DFT results

Compound & Symmetry & Case & Theory & Remark & Result \\
\hline
CH2C(C)C(C)CHCHC adsorbed on Ru(0001) & - & - & rev-vdW-DF2 & this method missed its lab check & reaction energy of formation from gaseous CH$_4$ and gaseous H$_2$ 7.47 eV \\
added Ca atom in a-Si$_4$O$_5$N$_2$ & - & charge +1, mean over cells' lowest sites & DFT-r2SCAN & this method missed its lab check; a learned potential made the glass & separation of the calcium atom from its closest neighbor 2.21 angstrom \\
CH$_2$CN(CH$_2$)CH$_2$ adsorbed on the Si-terminated NiSi$_2$(111) surface & - & - & rev-vdW-DF2 & this method missed its lab check & E$_f$ [CH$_4$(g)/NH$_3$(g)/H$_2$(g) reference] 4.44 eV \\
Si-doped tetragonal HfO$_2$ (P42/nmc) with 6.25% of the cation sites substituted & - & clamped to the polar phase's (001) plane at 0% biaxial strain, in its own lowest orientation, one quasi-random Hf30Si2O64 cell & DFT-PBEsol & the same calculation in r2SCAN+rVV10 missed its lab check; the tetragonal cell is distorted, and is tetragonal only on average & tr(ε^S)/3 (static, relative) 29.1; static ε$_{zz}$ at fixed strain, z along the film normal and the fourfold axis normal to z 33.7; minimum principal static dielectric constant (clamped, constant strain) 19.5; intermediate principal static κ at fixed strain 31.3; largest principal low-frequency dielectric constant, clamped (fixed strain) 36.6 \\
an O vacancy near the interface of amorphous Al2O3 on amorphous InGaZnO4 & - & 3.9 Å into the amorphous InGaZnO4 from interface 2, at a site bonded to 3 Ga + 1 Zn & DFT-r2SCAN & one site in one model; one charge is only metastable; the glass itself may hold the carrier; an unsure charge correction; the same calculation in HSE06 missed its lab check & (+1/0) charge transition level above the a-InGaZnO$_4$ VBM 1.75 eV \\
the reaction Rh(C2H4)2(Cp)* + O* → Rh(cyclo[CCHCHCHCH])(C2H4)2* + OH* on Rh(211) & - & - & rev-vdW-DF2 & this method puts whole depositions too far uphill & reaction energy with each species adsorbed separately -1.53 eV \\
cubic B1 N1 & F$\bar{4}$3m & S$_{N}$ center, charge +1, no free-carrier scattering, 1e20 defects/cm³ & HSE06 (partly with r²SCAN force constants) + T-matrix and Boltzmann transport & the same calculation in r2SCAN missed its lab check on dopants that give free carriers; the defect's scattering is probably a little low & κ$_L$ reduction at 300 K 38 %; increase in thermal resistivity at 300 K 0.67 m K/kW \\
amorphous 1:4:1 indium-gallium-zinc oxide & - & H on metal at an O vacancy holding two H (charge 0) & DFT-r2SCAN & such values missed their lab check, which had only other elements; a learned potential made the glass & site-averaged ²H NMR quadrupolar coupling magnitude C_Q (4 sites) 0.080 MHz; ²H nuclear quadrupole coupling constant C_Q (absolute value, minimum over 4 sites) 0.069 MHz; upper end of the range of ²H C_Q magnitudes at 4 sites 0.097 MHz; SD (1σ) of abs(C_Q) for ²H over 4 sites 0.013 MHz \\